wet-etch step in which aqueous H3O⁺ breaks the Si-Cl bond of Si(SiH3)3-Cl (a model cluster for silicon previously etched with a halogen) by acid hydrolysis, 1 extra explicit H2O, 1 M etchant, direct path, no adduct by ωB97M-V/SMD//B3LYP-D4 (remark: this method missed its lab check; a structure keeps a stray imaginary mode; with so few waters the separated reactants lie too high, so the etchant seems too reactive) → ΔG of the product complex vs. separated reactants (25 °C) 78.5 kJ/mol
aqueous-phase HCl attack that cleaves the Hf–O bond of the Hf-silicate model cluster Hf(OSiH3)2(OH)-OSiH3, extra explicit H2O: 3, etchant: 1 mol/L, preassociated, pathway: metal binds incoming ligand first by ωB97M-V/SMD//B3LYP-D4 (remark: this method missed its lab check; includes the metal's uptake of water; the metal may hold too few waters; forms with a further bridge, which can be much lower, were left out) → ΔG of the product complex vs. separated reactants (25 °C) -55.4 kJ/mol
the aqueous cleavage of the Si-N bond of Si(NH2)(OH)2-NH2 (a cluster model of silicon nitride) by HO2⁻ (keeping its O-O bond), 3 further explicit waters, etchant at 1 mol/L, associative path by LC-ωPBE-D3(BJ)/SMD//B3LYP-D4 (remark: this method missed its lab check) → ΔG of the product complex vs. separated reactants (25 °C) -27.1 kJ/mol
Si(OH)2F–OSi(OH)3 + H2O (aqueous Si–O cleavage, SiO2 cluster model), associative route in pure H₂O, 6 explicit waters in addition to the reactants by ωB97M-V/SMD//B3LYP-D4 (remark: this method missed its lab check) → ΔG of the product complex vs. separated reactants (25 °C) 15.6 kJ/mol
NH3-mediated Si–Ge bond hydrolysis in SiH2(OH)–GeH3 (SiGe cluster model) in water, microsolvated by 3 extra waters, 1 mol/L etchant, associative route by PBE0-D3(BJ)/SMD//B3LYP-D4 (remark: this method missed its lab check) → ΔG of the product complex vs. separated reactants (25 °C) -52.3 kJ/mol
NH2O⁻-induced Si–Si cleavage of Si(SiH3)2F-SiH3 in water (cluster model for Si), microsolvated by 3 extra waters, 1 mol/L etchant, associative route by PBE0-D3(BJ)/SMD//B3LYP-D4 (remark: this method missed its lab check) → ΔG of the product complex vs. separated reactants (25 °C) -95.0 kJ/mol
Si-O bond breaking by H3PO4(aq) in SiO2 modeled as a SiF3-OSiH3 cluster, microsolvated by 3 extra waters, 1 mol/L etchant, associative route by ωB97M-V/C-PCM//B3LYP-D4 (remark: this method missed its lab check) → ΔG of the product complex vs. separated reactants (25 °C) 23.4 kJ/mol
oxidation of SiH2(NH2)-H at its Si-H bond by HO2⁻ in aqueous solution (cluster model of H-rich nitride or polysilazane), 3 additional explicit water molecules, 1 M etchant, stepwise oxidation by ωB97M-V/C-PCM//B3LYP-D4 (remark: this method missed its lab check) → ΔG of the product complex vs. separated reactants (25 °C) -437.5 kJ/mol